Formula & Space group & Functional & Remark & Largest atomic moment [μB] & Magnetisation [T] \\
\hline
VIn$_{17}$Al$_{18}$P$_{36}$ & Pm, No. 6 & r2SCANh & the magnetic order is undecided & 1.77 & 0.01 \\
Y$_{24}$Cu$_7$CrO$_{48}$ & P$\bar{1}$, No. 2 & r2SCANh & the magnetic order is undecided & 2.29 & 0.03 \\